{"compound": "CdSnSb2", "space_group": "I-42d", "method": "HSE06", "calculated band gap [eV]": 0.20}
{"compound": "LiBaYTe₃", "space_group": "Cmcm, no. 63", "method": "r2SCAN+rVV10", "volume [Å³ per atom]": 32.1}
{"compound": "DySeF", "space_group": "P4/nmm, no. 129", "method": "HSE06+D3", "volume [Å³ per atom]": 16.8}
{"compound": "CaAgBi", "space_group": "P6₃mc, no. 186", "method": "r2SCAN+rVV10", "calculated least direct gap [eV]": 0.11}
{"compound": "Zn2TeSe", "space_group": "R3m", "method": "HSE06+D3", "calculated band gap [eV]": 1.58, "observed": "ZnSe0.5Te0.5 (alloy, F-43m): band gap 2.12 eV"}
{"compound": "Y₃Pd", "space_group": "Pnma, no. 62", "method": "r2SCAN+rVV10", "formation energy [eV per atom]": -0.47}
{"compound": "Rb₄SrI₆", "space_group": "R3̄c, no. 167", "method": "r2SCAN+rVV10", "formation energy [eV per atom]": -1.78}
{"compound": "AgMg₂GaTe₄", "space_group": "I4̄2m, no. 121", "method": "r2SCAN+rVV10", "formation energy [eV per atom]": -0.65}
{"compound": "Zr₃Pd₁₂Cd", "space_group": "P4/mmm, no. 123", "method": "r²SCAN", "density [g/cm³]": 10.79, "energy above competing phases [meV/atom]": -4, "cohesive energy [eV/atom]": 4.94, "states at Fermi level [per eV per atom]": 0.22}
{"compound": "Ta₂Nb", "space_group": "Fmmm, no. 69", "method": "r²SCAN", "calculated band gap [eV]": 0.00}
{"compound": "Hf₇Pd₁₆CuSn₈", "space_group": "Fm3̄m, no. 225", "method": "r²SCAN", "formation energy [eV per atom]": -0.66}
{"compound": "MoFeB", "space_group": "Pnma, no. 62", "method": "r²SCAN", "bulk modulus [GPa]": 265}
{"compound": "Mg3Ta2Al18", "space_group": "Fd-3m", "method": "r²SCAN", "density [g/cm³]": 3.83, "energy above competing phases [meV/atom]": -2, "cohesive energy [eV/atom]": 3.86, "states at Fermi level [per eV per atom]": 0.33}
{"compound": "Ba₁₅CaTe₈O₄₀", "space_group": "P1, no. 1", "method": "r2SCANh", "calculated band gap with spin-orbit coupling [eV]": 4.28, "density [g/cm³]": 6.25, "energy above competing phases [meV/atom]": 60}
{"compound": "RbAlMo2O8", "space_group": "P-3m1", "method": "HSE06", "calculated band gap [eV]": 5.41}
{"compound": "Sr3Nb2O8", "space_group": "R-3m", "system": "(11-20) surface", "method": "r²SCAN", "surface energy [J/m²]": 0.74}